Simulation summary

crystal & symmetry & case & theory & remark & result \\
\hline
HF-aided reaction of Si(NH2)3-N(SiH3)2 (SiN cluster model) with liquid water to break the Si-N bond & - & with 3 extra explicit water molecules and 1 M etchant, via an associative route & ωB97M-V/SMD//B3LYP-D4 & this method missed its lab check; probably overstates the barrier, as another protonated group would leave first; ωB97M-V's Si-N barriers are far below those from measured etch rates & gas-phase electronic part of the Gibbs energy barrier at 25 °C 82.8 kJ/mol; continuum solvation part of the Gibbs energy barrier at 25 °C 4.6 kJ/mol; zero-point part of the Gibbs energy barrier at 25 °C -6.9 kJ/mol; thermal enthalpy part of the Gibbs energy barrier at 25 °C -6.6 kJ/mol; entropic (-TΔS) part of the Gibbs energy barrier at 25 °C 17.9 kJ/mol \\
gas-phase oxidative addition Ir(hfac)(CO) + SiH4 → IrH(SiH3)(hfac)(CO) & - & hfac: hexafluoroacetylacetonate & ωB97X-D3(BJ) & - & reaction entropy at 298 K and 1 bar -141.9 J/(mol K); zero-point contribution to the reaction enthalpy 9.3 kJ/mol \\
quartz (SiO2) & P3_221, No. 154 & defect pair of a N substitutional on O and a Mg substitutional on Si (NO–MgSi), charge +1, spin 1, about C1 symmetry, nucleus: Si with 3 O at 1.59 to 1.60 Å and 1 N at 1.93 Å, 1.93 Å from the atom with the most spin & DD-PBE0 on HSE06 geometries & the isotropic part lacks core polarization & isotropic ²⁹Si hyperfine coupling a -15.0 MHz; axial ²⁹Si hyperfine coupling b (A∥ = a + 2b) -2.60 MHz \\
w-AlN & - & P interstitial (P_i), defect charge -1, concentration 1e20 cm⁻³, carrier-phonon scattering not included & HSE06 (partly with r²SCAN force constants) + T-matrix and Boltzmann transport & the same calculation in r2SCAN missed its lab check on dopants that give free carriers; the defect's scattering is probably a little low & mean phonon-defect scattering rate from the force-constant change alone (2 THz) 5.8 ns⁻¹; mean phonon-defect scattering rate from the force-constant change alone (3 THz) 83 ns⁻¹; mean phonon-defect scattering rate from the force-constant change alone (4 THz) 250 ns⁻¹; mean phonon-defect scattering rate from the force-constant change alone (6 THz) 180 ns⁻¹; mean phonon-defect scattering rate from the force-constant change alone (8 THz) 180 ns⁻¹; mean phonon-defect scattering rate from the force-constant change alone (12 THz) 160 ns⁻¹ \\
freestanding (110)-oriented monoclinic ZrO2 (P21/c) thin film with a thickness of 8 cation layers & - & ε_xx = ε_yy = +1.5%, clean slab & PBEsol on r²SCAN+rVV10 geometries & not checked against measurements & surface energy (mean of both faces, relative to the equally strained crystal) 1.33 J/m2; energy relative to the bulk monoclinic (P21/c) phase without strain 430.6 meV per cation; energy of the equally strained crystal that it was cut from relative to the bulk monoclinic (P21/c) phase without strain 18.6 meV per cation; magnitude of the difference between its faces' vacuum levels 0.00 eV \\
reaction IrF6(g) + B2H6(g) → Ir(s) + 2 BF3(g) + 3 H2(g) & - & - & rev-vdW-DF2 & this method missed its lab check, putting depositions too far uphill & electronic reaction energy -12.25 eV; reaction free energy with each gas at 1 bar (200 °C) -14.32 eV; reaction free energy with each gas at 1 bar (300 °C) -14.69 eV; reaction free energy with each gas at 1 bar (400 °C) -15.06 eV \\
the reaction Rh(hfac)(CO)2* + O* → Rh(CF3C(O)CC(CF3)O)(CO)2* + OH* on Rh(111) & - & hfac: hexafluoroacetylacetonate & optB88-vdW//rev-vdW-DF2 & this method puts whole depositions too far uphill & reaction energy (each species adsorbed separately) 0.66 eV \\
loss of CO from NbCl5(CO) to give NbCl5 in the gas phase & - & - & r²SCAN-D4//ωB97X-D3(BJ) & not checked against measurements & bond dissociation energy at 0 K 0.38 eV \\
Ge-site-doped SiGe (F-43m) with 7.3×10²⁰ Bi atoms per cm³ (3.12% of that sublattice) & - & ordered-alloy model, periodic arrangement of neutral dopant atoms, cell size and shape as in the undoped r2SCAN bulk & DFT-r2SCAN & not checked against measurements & mean linear lattice strain if the cell were freed 0.323 %; linear lattice strain per dopant density 4.41 Å³; computed change in the band gap from the dopants' lattice strain alone 0.015 eV \\
4H-SiC & - & Al substitutional on C (AlC), 4H structure, defect on C_h with net charge +1 and 2 unpaired electrons, carrier scattering not included, 1e20 defects per cm³, mean over crystal directions & PBEsol (partly with r²SCAN force constants) + T-matrix and Boltzmann transport & the same calculation in r2SCAN missed its lab check on dopants that give free carriers; the defect's scattering is probably a little low; leaves out scattering by the defect's spin or reorientation; from a small supercell, whose images affect the defect strongly; sensitive to a small gap between the defect's levels & lattice thermal conductivity at 200 K 219 W/(m K); lattice thermal conductivity at 400 K 105 W/(m K); lattice thermal conductivity at 600 K 74.1 W/(m K) \\
bcc W(110) roughened by a half-monolayer strip of its own atoms between two straight steps & - & step separation ~12.9 Å, 71 Å² surface supercell & PBEsol + Boltzmann transport & the same calculation in r2SCAN missed its lab check & diffuseness 1 - p of electron scattering (share of drift momentum lost, 0 if specular) 0.525; added resistivity times thickness per surface of a thick film (averaged over current directions) 7.04 μΩ cm nm; added resistivity times thickness per surface of a thick film (current along [1-1-1], parallel to the steps) 4.91 μΩ cm nm; added resistivity times thickness per surface of a thick film (current along [1-12], across the steps) 9.19 μΩ cm nm \\
low-density amorphous InGaZnO4 (5.53 g/cm³) & - & In atom (bonded to 4 O; to 5 O without the defect; 2.49 Å from the defect) at an O vacancy (charge 0; the missing O was bonded to 4 In; nearest metals In at 2.0 Å, In at 2.1 Å, In at 2.5 Å, In at 2.5 Å and Ga at 3.5 Å) & DFT-r2SCAN & not checked against measurements; a learned potential made the glass; with the core hole its sign may differ & initial-state In 1s binding-energy shift (relative to its element's mean in the defect-free film) 0.41 eV; initial-state In 1s binding-energy shift (relative to the same atom without the defect) 0.48 eV \\